Calculated properties

Formula  System  Functional  Remark  Result
non-crystalline SiOCN with 11 atom % H (represented by Si₄₀O₄₀N₁₈C₁₀H₁₄)  reaction Si-N + HBr → Si-Br + H-N of one molecule with one Si-N bond, single representative site, bond length 1.78 Å, nearest neighbors 1 O, 2 N and 1 C for the attacked Si and 3 Si for the leaving N, Si–N–Si angles of 109° and 126° with the breaking bond  rev-vdW-DF2 on r2SCAN+rVV10 geometries  barely checked against measurements; the glass is a bond-switching model; probably about 0.2 eV too low, to judge by coupled cluster on molecules; the attacked bond doesn't fully break  reaction barrier measured from the free molecule and the empty glass 1.35 eV; activation energy relative to the molecule's lowest-energy state next to the bond 1.93 eV
dimer-reconstructed Si(100)-(2×1) surface with each dimer atom capped by one Cl  etch step (*Si)2(*SiCl)SiCl + Cl(g) → (*Si)(*SiCl)SiCl2 + *Si• (Cl• breaking the Si-Si back bond; biaxially strained by -2%), simulation cell with a 1.14 nm² cross-section parallel to the surface  HSE06-D3(BJ)//r2SCAN+rVV10  this method missed its lab check on barriers; a barrierless path may exist; a lower path may exist; semilocal DFT tends to lower or remove radicals' barriers; the saddle may be that of another motion; without the halogen atom's spin-orbit coupling  TS energy relative to separated reactants 0.05 eV
amorphous TiSi₂O₆ network  reaction Si-O + H2O → Si-OH + H-O of one molecule with one Si-O bond, single typical site: bond length 1.61 Å, Si under attack with 4 O neighbors, departing O with 2 Si neighbors and a bond angle of 134°  r2SCAN+rVV10  barely checked against measurements; a learned potential made the glass; other bonds change too; probably about 0.2 eV too low, to judge by coupled cluster on molecules; the search is unsure in glasses with a metal; the attacked bond doesn't fully break; counted from a lower form of the glass  reaction barrier measured from the free molecule and the empty glass 1.23 eV
β-Si₃N₄(101̄0) (NH₂: 4.5 nm⁻², NH: 4.5 nm⁻²)  etch step (*N)3Si(NH2) + HF(g) + H2O(g) → (*N)3SiF + H2O(g) + NH3(g) (HF replacing NH2, with H2O as the proton's relay), computational cell spanning 1.32 nm² in the surface plane  r2SCAN+rVV10  this method missed its lab check on barriers  barrier height relative to the separated reactants -0.95 eV; activation energy of the reverse reaction starting from the adsorbed products 1.10 eV
OH-terminated SiO₂(101) (α-cristobalite, single silanols, 4.9 OH nm⁻²)  etch step (*O)3SiCl + HCl(g) + H2O(g) → (*O)2SiCl2 + *OH + H2O(g) (HCl breaking the Si-O back bond, with H2O as the proton's relay), computational cell spanning 1.63 nm² in the surface plane  HSE06-D3(BJ)//r2SCAN+rVV10 with a CCSD(T) cluster correction  r2SCAN+rVV10 missed its lab check on barriers; a higher saddle may lie on the way; a lower path may exist  barrier height relative to the separated reactants 1.20 eV; activation energy of the reverse reaction starting from the adsorbed products 0.48 eV
amorphous GeSe₂ network  reaction Se-Se + HCl → Se-Cl + H-Se of one molecule with one Se-Se bond, minimum encountered when sampling such bonds  rev-vdW-DF2 on r2SCAN+rVV10 geometries  barely checked against measurements; a learned potential made the glass; probably about 0.2 eV too low, to judge by coupled cluster on molecules; the attacked bond doesn't fully break  reaction barrier measured from the free molecule and the empty glass 0.85 eV